Calculated properties

formula, symmetry, case, method, remark, result
alpha-aluminum oxide, -, "substitutional Zn on the Al site paired with substitutional Zn on the Al site, charge +1, spin 3/2, about C1 symmetry, nucleus: Zn with 6 O at 1.92 to 2.08 Å, part of the defect, 1.99 Å from the atom with the most spin", HSE06, the ground state is unsure, eQV_zz/h (⁶⁷Zn) -17.4 MHz; asymmetry parameter of the electric-field-gradient (EFG) tensor 0.52; Voronoi spin population of the atom 0.140 electrons; spin-up minus spin-down s occupation in the atom's PAW sphere -0.025 electrons; integrated p spin density inside the atomic PAW sphere -0.021 electrons; d-projected spin magnetization within the atom's PAW sphere 0.188 electrons
"CoSi2(111) without adsorbates, its outer trilayer consisting of one Co plane between two Si planes", -, "C atom (in CH3; bonded to 3 H, and to Si and Co of the surface) of reacted InMe3 (split into CH3In (on Co and Si), CH3 (on Co and Si) and CH3 (on Si)), θ = 0.91 nm⁻²", RPBE ΔSCF on r²SCAN+rVV10 geometries, "its lab check passed, but had no case like this; other products may be lower", "binding energy of the C 1s photoemission line (zero at the Fermi level, calibrated using one measured line) 283.93 eV"
hydroxylated wurtzite ZnO(0001) with 5.6 bridging OH/nm², -, "reaction OH* + EtOH → OEt* + H2O (surface group's replacement), lateral cell area of 1.08 nm²", rev-vdW-DF2//r²SCAN+rVV10, not checked against measurements; a more strongly bound state lies off this path; the polar slab has an unscreened field, "energy of adsorption before reaction, with negative values for bound states -0.91 eV"
hafnium, No. 194, Ir hopping between interstitial positions, RPBE on r²SCAN geometries, the same calculation in r2SCAN missed its lab check; a lower path may be missing, "highest transition-state energy, with the substitutional dopant as the zero of energy 1.91 eV"
nitrogen vacancy near the interface of (1-100)-oriented GaN with Si3N4, -, "3.4 Å inside the GaN layer from interface no. 2, 4-fold Ga coordination", HSE06, one site in one model; this method missed its lab check, "ε_vert(+1→0) − E_VBM(GaN) 3.59 eV; E_rel (q: +1 → 0, after the vertical transition) 0.74 eV; ε_vert(0→+1) − E_VBM(GaN) 2.05 eV; E_rel (q: 0 → +1, after the vertical transition) 0.80 eV; mass-weighted displacement ΔQ between charge states +1 and 0 3.2 amu^½ Å"
aluminum arsenide, No. 216, "Al recoil, one simulation of a primary knock-on atom with 4 bonds to arsenic, 0 K cell of 144 atoms, launched with 24.8 eV roughly 3° off [111] and 3° from head-on toward a bonded neighbor, launch line passing 0.1 Å from the arsenic atom 2.5 Å ahead", r²SCAN molecular dynamics, -, distance between the recoiling atom and its original site 3.4 fs into the recoil 0.45 Å; distance between the recoiling atom and its original site 5.17 fs into the recoil 0.67 Å; distance between the recoiling atom and its original site 7.12 fs into the recoil 0.89 Å; distance between the recoiling atom and its original site 11.09 fs into the recoil 1.14 Å; distance between the recoiling atom and its original site 15.98 fs into the recoil 1.01 Å; distance between the recoiling atom and its original site 24.24 fs into the recoil 0.52 Å
hexagonal lanthana, -, "substitutional Sn on the La site, charge -2, spin 1/2, about C1 symmetry, nucleus: La with 7 O at 2.34 to 3.04 Å, 3.67 Å from the atom with the most spin", HSE06, this charge is never the stable one, Voronoi spin population of the atom 0.046 electrons; spin-up minus spin-down s occupation in the atom's PAW sphere 0.001 electrons; integrated p spin density inside the atomic PAW sphere 0.002 electrons; d-projected spin magnetization within the atom's PAW sphere 0.011 electrons; f-orbital spin population in the atom's PAW sphere 0.005 electrons
Q³ α-cristobalite SiO2(101) surface (4.9 SiOH nm⁻²), -, "loss peak (mostly the O-H stretch of weakly hydrogen-bonded OH bonded to Si; the lower in wavenumber of 2 such) in the infrared difference spectrum (after less before, reacting groups only, field normal to the surface, 20 cm-1 line width) of the step O-H* + Hf(OMe)4 → O-Hf(OMe)3* + MeOH, A_cell = 1.6 nm²", r²SCAN+rVV10, such values missed their lab check in r2SCAN+rVV10; the product may have lower forms, vibrational frequency in the harmonic approximation 3697 cm-1